Simulation summary

Mo in Im-3m, free-standing 1.12 nm thick (110) film, 5 atomic layers, with 7.1 F atoms/nm² adsorbed in an ordered layer on the top face by RPBE on rescaled r2SCAN geometries (remark: not checked against measurements) → adsorption energy per F atom (against ½ F2, negative if bound, without zero-point energy) -3.80 eV